Formula & Symmetry & Theory & Result \\
\hline
SrAl$_2$Cl$_8$ (strontium tetrachloroaluminate) & I4$_1$/acd & r2SCAN+rVV10 and r2SCAN & frequency ω of the strongest infrared-active mode 488 cm^-1; band strength A of the most intense IR absorption 883 km/mol; ΣI_IR 2013 km/mol; highest polar longitudinal optical phonon frequency 548 cm^-1 \\
Gd$_2$ZnO$_4$ & C2/m & r2SCAN meta-GGA & root-mean-square displacement of Gd along one axis at 298 K 0.070 Å; root-mean-square displacement of Zn along one axis at 298 K 0.128 Å; root-mean-square displacement of O along one axis at 298 K 0.084 Å \\